With r2SCAN+U, we obtain for LiFeO$_2$ (R$\bar{3}$m) a net magnetic moment of 0.25 μB per atom.
With HSE06 hybrid DFT, we obtain for Sr2LuNbO6 (P21/c) a net magnetic moment of 0.00 μB per atom.
Calculations on ScTaC$_2$ (I4$_1$/amd) with DFT (PBE) yield a net magnetic moment of 0.00 μB per atom.
With r2SCAN+U, we obtain for FeScF$_6$ (Imma) a net magnetic moment of 0.00 μB per atom.
Calculations on LiCu2PS4 (Pc) with r2SCAN meta-GGA yield a net magnetic moment of 0.00 μB per atom.
Calculations on LuAg$_2$In (Fm$\bar{3}$m) with r2SCAN meta-GGA yield a net magnetic moment of 0.00 μB per atom.
With r2SCAN meta-GGA, we obtain for CeRuB4 (Cmmm) a net magnetic moment of 0.00 μB per atom.
With HSE06 hybrid DFT, we obtain for CaPoF$_6$ (Pmn2$_1$) a net magnetic moment of 0.00 μB per atom.
With r2SCAN meta-GGA, we obtain for NaLa$_2$MnS$_5$ (I4/mcm) a net magnetic moment of 0.44 μB per atom.
With DFT (PBE), we obtain for NdMg2 (Fd-3m) (remark: 4f moments left out) a net magnetic moment of 0.00 μB per atom.
With r2SCAN meta-GGA, we obtain for LaOsIrP (P4/nmm) a net magnetic moment of 0.00 μB per atom.
With HSEsol, we obtain for CsAlI$_4$ (I4$_1$/a) a net magnetic moment of 0.00 μB per atom.
With r2SCAN+rVV10, we obtain for KCu$_5$S$_3$ (Pmma) a net magnetic moment of 0.00 μB per atom.
Calculations on TlAsCl$_4$ (P$\bar{1}$) with r2SCAN+rVV10 yield a net magnetic moment of 0.00 μB per atom.
With r2SCAN+rVV10, we obtain for Rb2SiBrF5 (P4/nmm) a net magnetic moment of 0.00 μB per atom.
With DFT (PBE), we obtain for NiPtAl (C2/m) a net magnetic moment of 0.00 μB per atom.
With DFT-LDA, we obtain for LaPt$_2$Al$_3$ (C2/m) a net magnetic moment of 0.00 μB per atom.
Calculations on Rb$_2$LiNiO$_4$ (I$\bar{4}$) with r2SCAN meta-GGA yield a net magnetic moment of 0.00 μB per atom.
With r2SCAN meta-GGA, we obtain for NaCo2CrS4 (P3m1) a net magnetic moment of 0.00 μB per atom.
Calculations on RbGeH$_3$ (Pnma) with r2SCAN+rVV10 yield a net magnetic moment of 0.00 μB per atom.
Calculations on antiperovskite Mn$_3$NiN with r2SCAN+rVV10 yield a net magnetic moment of 0.00 μB per atom.
Calculations on Mn2Co (Pnma) with r2SCAN meta-GGA yield a net magnetic moment of 0.00 μB per atom.
Calculations on NaLiCu2O2 (Imm2) with r2SCAN meta-GGA yield a net magnetic moment of 0.00 μB per atom.
With LAK, we obtain for K$_2$SrP$_6$ (P6/mmm) a net magnetic moment of 0.00 μB per atom.